DFT results

amorphous SiO2 surface bearing 4.1 OH groups per nm², tricarbonyl(cycloheptatriene)molybdenum adsorbed on a full inhibitor layer of trimethoxy(propyl)silane (bound by Si(nPr)(OMe)3 + H* → SiC5H13O2* + CH4O; 2.8 per nm²), less one molecule per cell,, simulation cell cross-section 1.45 nm² by transition-state theory on rev-vdW-DF2//r2SCAN+rVV10 (remark: not checked against measurements; one patch of a glass that a learned potential made; the slab has a lower form; with estimated vibrations) => Arrhenius activation energy Ea,des for desorption of the intact molecule, T = 250 °C 0.76 eV, log10[k_des,mol (s⁻¹)] at 150 °C 8.9, log10[k_des,mol (s⁻¹)] at 250 °C 10.6, log10[k_des,mol (s⁻¹)] at 350 °C 11.8
hydroxylated monoclinic ZrO2 (-111) surface with a bridging OH density of 4.5 nm⁻², bis(ethylcyclopentadienyl)ruthenium adsorbed on a full inhibitor layer of 3-hexyne (bound by hexyne + H* → C6H11*; 3.0 per nm²), less one molecule per cell,, simulation cell cross-section 1.33 nm² by transition-state theory on optB88-vdW//r2SCAN+rVV10 (remark: not checked against measurements; the reference layer relaxed to a lower form; with estimated vibrations) => Arrhenius activation energy Ea,des for desorption of the intact molecule, T = 250 °C 0.85 eV, log10[k_des,mol (s⁻¹)] at 150 °C 8.1, log10[k_des,mol (s⁻¹)] at 250 °C 10.0, log10[k_des,mol (s⁻¹)] at 350 °C 11.3
Ru(0001) (clean surface), MoO2Cl2 adsorbed on a full inhibitor layer of aniline (bound by aniline → C6H6N* + ½ H2; 1.9 per nm²), less one molecule per cell,, simulation cell cross-section 1.57 nm² by transition-state theory on optB88-vdW//r2SCAN+rVV10 (remark: not checked against measurements; with estimated vibrations) => Arrhenius activation energy Ea,des for desorption of the intact molecule, T = 400 °C 2.47 eV, log10[k_des,mol (s⁻¹)] at 250 °C -6.5, log10[k_des,mol (s⁻¹)] at 400 °C -1.1, log10[k_des,mol (s⁻¹)] at 550 °C 2.2
amorphous Al2O3 surface bearing 7.2 OH groups per nm², GaCl3 adsorbed on a full inhibitor layer of (dimethylamino)trimethylsilane (bound by SiMe3(NMe2) + H* → SiC3H9* + C2H7N; 2.7 per nm²), less one molecule per cell,, simulation cell cross-section 1.11 nm² by transition-state theory on optB88-vdW//r2SCAN+rVV10 (remark: not checked against measurements; one patch of a glass that a learned potential made; the slab has a lower form; with estimated vibrations) => Arrhenius activation energy Ea,des for desorption of the intact molecule, T = 250 °C 2.06 eV, log10[k_des,mol (s⁻¹)] at 150 °C -6.1, log10[k_des,mol (s⁻¹)] at 250 °C -1.3, log10[k_des,mol (s⁻¹)] at 350 °C 1.8
W(110) (clean surface), HfCl4 adsorbed on a full inhibitor layer of benzenethiol (bound by PhSH → C6H5* + S* + ½ H2; 2.0 per nm²), less one molecule per cell,, simulation cell cross-section 1.48 nm² by transition-state theory on r2SCAN+rVV10 (remark: not checked against measurements; with estimated vibrations) => Arrhenius activation energy Ea,des for desorption of the intact molecule, T = 250 °C 2.59 eV, log10 of the pre-exponential for desorption of the adsorbed molecule without reaction, in s⁻¹, at 250 °C 18.3, log10[k_des,mol (s⁻¹)] at 150 °C -12.5, log10[k_des,mol (s⁻¹)] at 250 °C -6.6, log10[k_des,mol (s⁻¹)] at 350 °C -2.6
amorphous Si3N4 with 4.3 NH2 and 4.3 NH per nm², (1,3-cyclohexadiene)(p-cymene)ruthenium adsorbed on a full inhibitor layer of acetic acid (bound by AcOH + NH2* → C2H3O2* + NH3; 4.3 per nm²), less one molecule per cell,, 1.16 nm² cell by transition-state theory on HSE06-D3(BJ)//r2SCAN+rVV10 (remark: not checked against measurements; one patch of a glass that a learned potential made; the slab has a lower form; with estimated vibrations) => Arrhenius activation energy Ea,des for desorption of the intact molecule, T = 250 °C 0.93 eV, log10[k_des,mol (s⁻¹)] at 150 °C 7.8, log10[k_des,mol (s⁻¹)] at 250 °C 10.0, log10[k_des,mol (s⁻¹)] at 350 °C 11.4
bare Cu(111), tetrakis(dimethylamido)hafnium adsorbed on a full inhibitor layer of 3-hexyne (bound by hexyne → C6H9* + ½ H2; 2.7 per nm²), less one molecule per cell,, 1.48 nm² cell by transition-state theory on rev-vdW-DF2//r2SCAN+rVV10 (remark: not checked against measurements; with estimated vibrations) => Arrhenius activation energy Ea,des for desorption of the intact molecule, T = 250 °C 0.64 eV, log10[k_des,mol (s⁻¹)] at 150 °C 11.5, log10[k_des,mol (s⁻¹)] at 250 °C 12.9
Mo(110) (clean surface), 2,2,6,6-tetramethyl-3,5-heptanedione (enol) adsorbed, simulation cell cross-section 1.54 nm² by transition-state theory on r2SCAN+rVV10 => Arrhenius activation energy Ea,des for desorption of the intact molecule, T = 250 °C 3.19 eV, log10 of the pre-exponential for desorption of the adsorbed molecule without reaction, in s⁻¹, at 250 °C 19.8, log10[k_des,mol (s⁻¹)] at 150 °C -18.2, log10[k_des,mol (s⁻¹)] at 250 °C -10.9, log10[k_des,mol (s⁻¹)] at 350 °C -6.0, log10[k_des,mol (s⁻¹)] at 450 °C -2.5
amorphous TiO2 surface bearing 4.1 OH groups per nm², HfCl4 adsorbed on a full inhibitor layer of trimethoxy(propyl)silane (bound by Si(nPr)(OMe)3 + H* → SiC5H13O2* + CH4O; 2.0 per nm²), less one molecule per cell,, simulation cell cross-section 1.46 nm² by transition-state theory on HSE06-D3(BJ)//r2SCAN+rVV10 (remark: not checked against measurements; one patch of a glass that a learned potential made; with estimated vibrations) => Arrhenius activation energy Ea,des for desorption of the intact molecule, T = 250 °C 2.10 eV, log10[k_des,mol (s⁻¹)] at 150 °C -7.1, log10[k_des,mol (s⁻¹)] at 250 °C -2.3, log10[k_des,mol (s⁻¹)] at 350 °C 0.9
model native oxide of W: a-WO3, 4.1 OH nm⁻², bis(ethylcyclopentadienyl)ruthenium adsorbed, simulation cell cross-section 1.46 nm² by transition-state theory on rev-vdW-DF2//r2SCAN+rVV10 (remark: not checked against measurements; one patch of a glass that a learned potential made) => Arrhenius activation energy Ea,des for desorption of the intact molecule, T = 250 °C 0.85 eV, log10[k_des,mol (s⁻¹)] at 150 °C 7.7, log10[k_des,mol (s⁻¹)] at 250 °C 9.7, log10[k_des,mol (s⁻¹)] at 350 °C 11.0, log10[k_des,mol (s⁻¹)] at 450 °C 11.9
amorphous HfO2 surface bearing 6.7 OH groups per nm², tetrakis(tert-butoxo)hafnium adsorbed on a full inhibitor layer of butanethiol (bound by BuSH + OH* → C4H9S* + H2O; 3.3 per nm²), less one molecule per cell,, simulation cell cross-section 1.19 nm² by transition-state theory on r2SCAN+rVV10 (remark: not checked against measurements; crowded by its periodic images; one patch of a glass that a learned potential made; with estimated vibrations) => Arrhenius activation energy Ea,des for desorption of the intact molecule, T = 250 °C 0.91 eV, log10 of the pre-exponential for desorption of the adsorbed molecule without reaction, in s⁻¹, at 250 °C 20.8, log10[k_des,mol (s⁻¹)] at 150 °C 10.0, log10[k_des,mol (s⁻¹)] at 250 °C 12.1
OH-terminated wz-CoO(0001), 5.7 bridge-bonded OH per nm², a model for cobalt's native oxide, tricarbonyl(trimethylenemethane)ruthenium adsorbed on a full inhibitor layer of acetic acid (bound by AcOH + OH* → C2H3O2* + H2O; 5.7 per nm²), less one molecule per cell,, simulation cell cross-section 1.40 nm² by transition-state theory on optB88-vdW//r2SCAN+rVV10 (remark: not checked against measurements; this method nearly closes the oxide's gap; with estimated vibrations) => Arrhenius activation energy Ea,des for desorption of the intact molecule, T = 250 °C 0.76 eV, log10[k_des,mol (s⁻¹)] at 150 °C 8.5, log10[k_des,mol (s⁻¹)] at 250 °C 10.3, log10[k_des,mol (s⁻¹)] at 350 °C 11.4